According to r2SCAN molecular dynamics, one impact of a neutral 14.3 eV Xe atom on clean Pt(111) (approach at 45° from perpendicular, extrapolated incoming path passing two first-layer Pt atoms at 0.88 and 1.29 Å, target temperature 0 K, depth increasing inward from the highest host atom) (remark: one trajectory, not a mean) has a depth of the incident particle at 88.2 fs of -1.68 Å, a depth of the incident particle at 96.3 fs of -1.69 Å, a depth of the incident particle at 142.2 fs of -2.39 Å, a depth of the incident particle at 185.2 fs of -3.18 Å, a depth of the incident particle at 206.6 fs of -3.58 Å and a depth of the incident particle at 249.8 fs of -4.38 Å. According to r2SCAN molecular dynamics, one impact of a neutral 25 eV Ar atom on chlorine-terminated silicon (100) in the 2×1 reconstruction (one Cl at each end of every dimer) (incident along the normal, aimed at a point 0.1 Å from the middle of the widest gap between the top atoms, on a line that passes 1.90 Å from Si 1.2 Å below the top and 0.15 Å from Si 2.5 Å below the top, slab at 0 K, at the moment of the greatest force on the projectile) (remark: the slab is thin for this impact; one trajectory, not a mean) has a vertical distance of the projectile below the host's top atom (negative above it) of 1.07 Å. According to r2SCAN molecular dynamics, one impact of a neutral 8 eV He atom on clean W(100) (normal incidence, impact parameters 1.16 and 1.63 Å to two top-layer W atoms, slab at 0 K, depth measured from the topmost host atom, positive inward) (remark: one trajectory, not a mean) has a depth of the incident particle at 0.7 fs of -3.32 Å, a depth of the incident particle at 4 fs of -2.67 Å, a depth of the incident particle at 7.4 fs of -2.02 Å, a depth of the incident particle at 10.9 fs of -1.38 Å, a depth of the incident particle at 15.9 fs of -0.66 Å and a depth of the incident particle at 21.1 fs of -0.52 Å. At the r2SCAN molecular dynamics level, one impact of a neutral 5 eV O atom on clean monoclinic HfO2(-111) surface (incident along the normal, aimed at a point 0.1 Å from the highest Hf atom, on a line that passes 1.69 Å from O at the top and 0.10 Å from Hf 0.9 Å below the top, slab at 0 K, depths below the host's highest atom, negative above it) (remark: one trajectory, not a mean) shows a depth of the incident particle at 1.2 fs of -3.16 Å, a depth of the incident particle at 9.2 fs of -2.53 Å, a depth of the incident particle at 17.1 fs of -1.90 Å, a depth of the incident particle at 24.7 fs of -1.27 Å, a depth of the incident particle at 34.5 fs of -0.62 Å and a depth of the incident particle at 45.4 fs of -1.07 Å.